Simulation summary

As₃In₄Te (I4̄2m) | r²SCAN+rVV10 | hyperbolic spectral bandwidth Δ(ħω): 0.00 eV | mean ε2 over 800–2500 nm (interband only, no Drude term): 1.6
K₃O₈P₂Y (P3̄m1) | r2SCAN meta-GGA | calculated direct band gap: 5.84 eV
BaF₆NaV (P312) | r²SCAN+U | electron density-of-states effective mass: 15 m_0 | effective density of states at the conduction band edge at 300 K: 1.5e+21 per cm³ | energy separation to the next conduction band of the same spin: 2.12 eV | exchange splitting between the conduction band minima of the two spin channels: 1.24 eV | hole density-of-states effective mass: 27 m_0 | hole effective density of states (Nv) at 300 K: 3.5e+21 per cm³
Au₂La₃Ni₂ (C2/m) | r2SCAN meta-GGA (remark: metallic, and in good metals electrons carry most of the heat) | Pugh's ductility index (B/G): 3.93 | longitudinal sound velocity: 3.26 km s⁻¹ | shear sound velocity: 1.42 km s⁻¹ | Debye-averaged speed of sound: 1.60 km s⁻¹ | Debye temperature TD: 166 K | lower limit of lattice thermal conductivity: 0.41 W/(m·K)
AgSeCl5 (C2/c) | HSE06 hybrid DFT | calculated electronic band gap: 2.6 eV
TiMnCo (Imma) | r2SCAN meta-GGA | ⟨q_Bader⟩(Ti): 1.22 e | ⟨q_Bader⟩(Mn): -0.32 e | ⟨q_Bader⟩(Co): -0.90 e
Au₁₂Pd₃Zn (P4/mmm) | r2SCAN meta-GGA | optical dielectric constant (real part, 633 nm): -8.2 | optical dielectric constant (imaginary part, 633 nm): 11
C₄Nb₃Ti (Cmmm) | r2SCAN meta-GGA | n(Ti 3d) per atom summed over filled states: 2.7 | band center ε_3d − EF of occupied Ti states: -3.72 eV | n(Nb 4d) per atom summed over filled states: 3.9 | n(C 2p) per atom summed over filled states: 3.3 | band center ε_2p − EF of occupied C states: -4.26 eV
Pd₅Ti₃ (Cmmm) | r2SCAN meta-GGA | formation energy from the elements: -0.6 eV/atom
Ba2YbUO6 (P-1) | r²SCAN+U | site-resolved magnetic moment (Yb): 0.94 μB | site-resolved magnetic moment (U): -0.89 μB
Mn3GaC (Pm-3m) | r2SCAN meta-GGA | interband contribution to ε2 at 0.5 eV: 41 | interband contribution to ε2 at 0.75 eV: 28 | interband contribution to ε2 at 1 eV: 28 | interband contribution to ε2 at 1.25 eV: 21 | interband contribution to ε2 at 1.5 eV: 24 | interband contribution to ε2 at 2 eV: 19
MgPtRuZr (F4̄3m) | r2SCAN meta-GGA | ⟨q_Bader⟩(Mg): 1.60 e | ⟨q_Bader⟩(Zr): 1.71 e | ⟨q_Bader⟩(Ru): -1.26 e | ⟨q_Bader⟩(Pt): -2.04 e